DFT results

At the r2SCAN+rVV10 level, double perovskite Ba₂LuSbO₆ shows a volume per atom of 15 A^3/atom. According to r²SCAN, the (11-24) face of HfZrAg₂Ga₂ (P-6m2, no. 187) has an E_vac − EF of 4.0 eV. At the r2SCAN+rVV10 level, YCu₂ScTe₄ (P2/m, no. 10) shows a magnetic moment of 0.0 Bohr magnetons per atom. According to r2SCAN+rVV10, InCrO₃ (Pnma, no. 62) has a magnetic moment of 0.0 Bohr magnetons per atom. At the band alignment (HSE06, as a correction to r2SCAN) level, the (0001) face of PbMgO₃ (R-3, no. 148) (against: InP) (remark: about 0.5 eV more on a face of like energy) shows a HSE06 valence band offset (hole barrier) from InP of 1.47 eV. Measurements on YMn2Si2 (I4/mmm) find a density of 5.18 g/cm³ (ThCr2Si2 type, powder, 293 K, from lattice constants, neutron diffraction). At the r²SCAN level, YMn₂Si₂ (I4/mmm, no. 139) shows a ρ of 5.36 g cm⁻³, a decomposition energy ΔEd (compound minus competing phases) of -49 meV per atom, a cohesive energy of 4.61 eV/atom and a N(EF) of 0.38 per eV per atom. At the HSE06 level, Si₂Se (Pmmn, no. 59) shows a computed smallest direct band-gap energy Eg,dir of 0.20 eV. At the r2SCAN+rVV10 level, La₂Al₂Ge (Cmcm, no. 63) shows a volume per atom of 26 A^3/atom. At the r²SCAN level, the (0 1 0) face of Ca₂Pd₂Sb (C2/c, no. 15) shows a γ_surf of 0.9 J/m². According to r2SCAN+rVV10, Mg₂Pd₃Au (Cmmm, no. 65) has a formation energy per atom of -0.6 eV/atom. At the LDA level, the (0 0 1) face of vulcanite (cupric telluride) (Pmmn, no. 59) shows a γ_surf of 0.1 J/m². According to r2SCAN+rVV10, Rb2PtC2 (P-3m1) has a ρ of 5.05 g cm⁻³, a decomposition energy ΔEd (compound minus competing phases) of -34 meV per atom and a cohesive energy of 4.77 eV/atom. According to HSE06, barium digermanate (BaGe₂O₅) (Cmce, no. 64) has a computed bandgap of 4.0 eV. At the r²SCAN level, FeCo₄Ga₅ (P4/mmm, no. 123) shows a bulk modulus of 161 GPa. According to derived from HSE06, and from the study of doping limits (r2SCAN, against HSE06's band edges), Zn₂GeSe₄ (I-4, no. 82) has a width of the Fermi-level window between the doping limits of 1.43 eV. At the HSE06 level, Ca₃GaN₃ (P6₃/m, no. 176) shows a computed smallest direct band-gap energy Eg,dir of 2.13 eV, a ρ of 3.43 g cm⁻³ and a decomposition energy ΔEd (compound minus competing phases) of -1 meV per atom. According to the study of a defect (r2SCAN, along one configuration coordinate), a Cu dopant on a Zn site (Cu(Zn)) in wurtzite zinc monoxide has a defect luminescence FWHM at 300 K of 0.39 eV and a Huang–Rhys parameter S of the defect center of 6.2. At the r²SCAN level, the (11-20) face of Ag₃NSeO₃ (R3c, no. 161) shows an ionization potential (IP) of 5.4 eV. According to r²SCAN, pyrochlore cadmium niobate has a bulk modulus of 165 GPa. According to r2SCAN+rVV10, PdZnIn (Pnma, no. 62) has a ρ of 9.51 g cm⁻³, a decomposition energy ΔEd (compound minus competing phases) of 48 meV per atom, a cohesive energy of 3.36 eV/atom and a N(EF) of 0.26 per eV per atom. According to HSE06, kesterite copper magnesium tin selenide has a volume per atom of 24 A^3/atom. At the r²SCAN level, ThHf₅N₆ (C2/m, no. 12) shows a ρ of 13.37 g cm⁻³, a decomposition energy ΔEd (compound minus competing phases) of 131 meV per atom, a cohesive energy of 7.35 eV/atom and a N(EF) of 0.32 per eV per atom. At the r²SCAN level, Ca₄₇NiSn₁₆O₁₆ (Fmm2, no. 42) shows a ρ of 3.81 g cm⁻³, a decomposition energy ΔEd (compound minus competing phases) of 28 meV per atom, a cohesive energy of 4.27 eV/atom and a N(EF) of 0.10 per eV per atom. At the r²SCAN level, Co₂Ni₂Cu (P-3m1, no. 164) (remark: the magnetic order is undecided) shows a maximum local magnetic moment of 1.93 μB, a volume magnetization μ0M of 0.00 T, an abs(P(EF)) of 0.00 % and an E(lowest non-FM order) − E(FM) of 0.0 meV per magnetic atom. At the HSE06 with spin-orbit coupling level, BiGeTe₃ (R-3, no. 148) shows a HSE06 direct–fundamental gap difference including SOC of 0.00 eV and an Eg(HSE06) − Eg(HSE06+SOC) of 0.68 eV. At the r²SCAN level, BaAgP (P6₃/mmc, no. 194) shows a computed bandgap of 0.4 eV. At the an optimally tuned hybrid with spin-orbit coupling level, Rb2SnAs2 (Ibam) shows a computed bandgap of 1.9 eV. At the r²SCAN level, WNi3 (Pmmn) shows a shear modulus of 106 GPa and a modulus of elasticity in tension of 282 GPa. According to r2SCAN+D4, chalcopyrite CdSiAs2 (I-42d) has a shear modulus of 35 GPa and a modulus of elasticity in tension of 90 GPa. At the r²SCAN level, Nd₅Rh₈Sn₁₅ (Pm, no. 6) shows a ρ of 9.07 g cm⁻³, a decomposition energy ΔEd (compound minus competing phases) of -2 meV per atom and a N(EF) of 0.29 per eV per atom. At the r²SCAN level, Zr3TiN4 (Pm-3m) shows a shear modulus of 166 GPa and a modulus of elasticity in tension of 410 GPa. According to HSE06, GaAl7Si16O40(O2)4 (P1) has a computed E_gap with SO coupling of 5.58 eV.